First-principles data

crystal, system, functional, remark, result
O diffusion into the Rh(111) surface, "initial state: most stable subsurface site down to 2.15 Å, final state: most stable site 2.15–4.3 Å deep, moving atom: the most weakly adsorbed of 6 O per cell (10.6 nm⁻²), others remain adsorbed", rev-vdW-DF2, not checked against measurements, overall barrier (without zero-point energy) 2.05 eV; zero-point correction to the barrier -0.03 eV; rate prefactor (300 °C) 8.3e+12 s⁻¹
Cu(111) + 1.1 Br nm⁻² (terrace), "etch step *CuBr + *Br → CuBr2(g) (the Cu is an adatom, and takes Br from the terrace), lateral cell area of 0.88 nm²", RPBE//r2SCAN+rVV10, not checked against measurements; a higher saddle may lie on the way; the open-shell product is less sure, "overall barrier (largest rise from any state to a later one, desorption included) 1.80 eV"
diffusion of N toward the bulk at the Ni/Si-terminated NiSi(111) surface, "axes b < a < c, 1.3 N atoms/nm², from its most stable site up to 2.15 Å deep to that 2.15 to 4.3 Å deep", rev-vdW-DF2, "not checked against measurements; a whole plane shifted sideways, so it may depend on the slab's size", overall barrier (without zero-point energy) 1.17 eV; zero-point correction to the barrier -0.04 eV; rate prefactor (300 °C) 9.4e+12 s⁻¹
"silanol-terminated alpha-quartz SiO2 (0001) surface, 9.7 OH nm⁻², all geminal", "etch step (*O)2Si(OH)2 + HF(g) + NH3(g) → (*O)SiF(OH)2 + *OH + NH3(g) (HF breaking the Si-O back bond, with NH3 as the proton's relay), lateral cell area of 1.44 nm²", HSE06-D3(BJ)//r2SCAN+rVV10, r2SCAN+rVV10 missed its lab check on barriers; a better way to the gas may need less; a lower path may exist, "overall barrier (largest rise from any state to a later one, desorption included) 1.78 eV"
H/Si0.5Ge0.5(100)-(2×1) at a coverage of one H on each dimer atom, "etch step (*Ge)2(*SiH)GeH + O(g) → (*Ge)2(*SiH)Ge• + OH(g) (O• taking H), periodic slab with a lateral area of 1.22 nm²", RPBE//r2SCAN+rVV10, r2SCAN+rVV10 missed its lab check on barriers; a spin crossing wasn't calculated; a structure isn't fully relaxed; no saddle was found; one random arrangement of the alloy; other bonds change too; semilocal DFT tends to lower or remove radicals' barriers, "overall barrier (largest rise from any state to a later one, desorption included) 2.06 eV"
O diffusion toward the bulk at the Al-terminated RuAl(100) surface, "1.4 × 10¹⁴ O atoms/cm², migration from the most favorable site no deeper than 2.15 Å to the most favorable one 2.15–4.3 Å deep", RPBE on rescaled rev-vdW-DF2 geometries, not checked against measurements, overall barrier (without zero-point energy) 0.90 eV
Au(111) + 3.4 Cl nm⁻² (terrace), "etch step *AuCl + *Cl → AuCl2(g) (the Au is an adatom, and takes Cl from the terrace), lateral cell area of 1.16 nm²", rev-vdW-DF2//r2SCAN+rVV10, not checked against measurements; its electronic state is in doubt; the open-shell product is less sure; the saddle may be that of another motion, "overall barrier (largest rise from any state to a later one, desorption included) 2.39 eV"
inward diffusion of C at the Al/Sc-terminated Al3Sc(111) surface, "1.1 C atoms/nm², from its most stable site on the surface to that up to 2.15 Å deep", rev-vdW-DF2, not checked against measurements, overall barrier (without zero-point energy) 0.68 eV; zero-point correction to the barrier -0.02 eV; rate prefactor (300 °C) 6.3e+12 s⁻¹
H diffusion into the Ru(10-10) surface, "1.4 × 10¹⁴ H atoms/cm², migration from the most favorable site no deeper than 2.15 Å to the most favorable one 2.15–4.3 Å deep", BEEF-vdW on rescaled rev-vdW-DF2 geometries, -, overall barrier (without zero-point energy) 0.59 eV
outward migration of atomic hydrogen at the silicon-terminated (111) surface of NiSi2, "2.0 H/nm², most stable site at 2.58–5.16 Å depth → most stable site at depth ≤ 2.58 Å", r2SCAN+rVV10 on rescaled rev-vdW-DF2 geometries, not checked against measurements, overall barrier (without zero-point energy) 0.27 eV
diffusion of subsurface N toward the Ir(111) surface, "N coverage 10.3 nm⁻² (6 per cell), least strongly bound atom, lowest-energy site at depth 2.15–4.3 Å → lowest-energy subsurface site at depth ≤ 2.15 Å, others stay on the surface", RPBE on rescaled rev-vdW-DF2 geometries, not checked against measurements, overall barrier (without zero-point energy) 1.23 eV
"Si(100)-(2×1), with one F on each dimer atom", "etch step (*Si)2(*SiF)Si• + Br2(g) → (*Si)2(*SiF)SiBr + Br(g) (the dangling bond taking Br from Br2), 1.18 nm² cell", r2SCAN+rVV10, this method missed its lab check on barriers; no saddle was found; other bonds change too; semilocal DFT tends to lower or remove radicals' barriers, "overall barrier (largest rise from any state to a later one, desorption included) 1.76 eV"
Co(0001) + 1.2 Cl nm⁻² (terrace), "etch step *CoCl + *Cl → CoCl2(g) (the Co is an adatom, and takes Cl from the terrace), lateral cell area of 0.84 nm²", r2SCAN+rVV10, not checked against measurements; a higher saddle may lie on the way; the open-shell product is less sure, "overall barrier (largest rise from any state to a later one, desorption included) 3.28 eV"
monoclinic HfO2(-111) ALD starting surface with 2.3 terminal hydroxyls and 2.3 bridging hydroxyls (OH) per nm², "reaction O-H* + Hf(NEtMe)4 → O-Hf(NEtMe)3* + HNEtMe (first ligand exchange), 1.31 nm² slab cell", r2SCAN+rVV10, this method missed its lab check on barriers; a lower path may exist; includes a rearrangement after desorption, "overall barrier (largest rise from any state to a later one, desorption included) 0.18 eV"
migration of atomic boron into the Mo(321) stepped surface, "1.8 B atoms per nm², from the lowest-energy adsorption site to the lowest-energy subsurface site at depth ≤ 2.15 Å", RPBE on rescaled rev-vdW-DF2 geometries, not checked against measurements, overall barrier (without zero-point energy) 2.00 eV
out-diffusion of nitrogen at the Al-terminated (001) surface of θ-CuAl2, "least strongly bound atom of the N adlayer (5.5 nm⁻², 4 per cell), from its lowest-energy site within 2.15 Å below the surface to its lowest-energy adsorption site, other adatoms remaining on the surface", r2SCAN+rVV10 on rescaled rev-vdW-DF2 geometries, "not checked against measurements; a whole plane shifted sideways, so it may depend on the slab's size; the saddle leads to a state with a displaced host atom", overall barrier (without zero-point energy) 1.00 eV